Within r²SCAN, Ga6Yb [P4/nbm] is found to have a density of 7.28 g/cm³, an energy above competing phases of 6 meV/atom, a cohesive energy of 3.03 eV/atom and a states at Fermi level of 0.32 per eV per atom.

KN2O5F [Amm2] was studied in r²SCAN, where its net moment equals 0.00 μB/atom.

Ir5ScCaP2 [P4/mmm] was studied in GGA-PBEsol, where its net moment equals 0.00 μB/atom.

Within r²SCAN, AlGaNi [F-43m] is found to have a density of 5.81 g/cm³, an energy above competing phases of 80 meV/atom, a cohesive energy of 4.09 eV/atom and a states at Fermi level of 0.40 per eV per atom.

MnCu2P2 [P-4m2] was studied in r²SCAN, where its largest atomic moment equals 3.59 μB, its magnetisation equals 0.50 T, its size of the spin polarisation at Fermi level equals 9 % and its lead of parallel spins over the best other order equals 39 meV per magnetic atom.

SnMn2S4 [Cmmm] was studied in r²SCAN, where its mean electron mass equals 0.47 m_e.

Y3Ru2Ge3 [Cmcm] was studied in r²SCAN, where its net moment equals 0.00 μB/atom.

Zr6Cs12AsF33 [P1] was studied in r²SCAN (remark: without LO-TO splitting), where its top optical phonon equals 568 cm-1.

CoPdO2 (palladium cobaltate) [P63/mmc] was studied in r²SCAN, where its width of the hyperbolic range of photon energy equals 0.52 eV, its chroma C* equals 2, its lightness L* equals 67, its redness a* equals 2, its yellowness b* equals -2 and its least plasma energy over polarisations equals 0.17 eV.

Pt8Si [I4/mmm] was studied in r²SCAN, where its density equals 19.63 g/cm³, its cohesive energy equals 5.72 eV/atom and its states at Fermi level equals 1.05 per eV per atom.

Within r2SCAN+rVV10, hexagonal GaInO3 [P63/mmc] is found to have a density of 6.76 g/cm³, an energy above competing phases of -5 meV/atom and a cohesive energy of 4.88 eV/atom.

Within r²SCAN, ordered ScHf1.5Ti3.5N6 [P-3m1] is found to have an energy of formation of -1.96 eV/atom.